Simulation summary

triclinic Ba2CeO6W in P-1
functional: r2SCAN+U
calculated band gap: 0.44 eV

orthorhombic GeLa2O2S3 in Pnma
functional: r2SCAN
calculated band gap: 2.75 eV

tetragonal Al2FeO4 in I4_1/amd
functional: GW (G₀W₀@r2SCAN)
calculated band gap: 3.35 eV

trigonal H6IrKMg in P312
functional: HSE06
calculated band gap: 4.51 eV

monoclinic O12SnV4 in C2
functional: HSE06
calculated band gap: 4.24 eV

tetragonal BaGeK2Se4 in I-42m
functional: HSE06
calculated band gap: 2.69 eV

rhombohedral ordered LiCdSb0.5P0.5 in R3m
functional: r2SCAN
calculated band gap: 0.15 eV

cubic MgRh4Sr in F-43m
functional: HSE06
calculated band gap: 0.00 eV

orthorhombic Cu2GaNdO7Sr2 in Ima2
functional: HSE06
remark: 4f levels left out
calculated band gap: 2.70 eV

hexagonal Te2Ti6V in P-62m
functional: r2SCAN
calculated band gap: 0.00 eV

monoclinic Pd2Te3V in P2_1/m
functional: HSE06
calculated band gap: 0.00 eV

monoclinic BaO2Rb2 in P2_1/c
functional: r2SCAN+rVV10
calculated band gap: 1.97 eV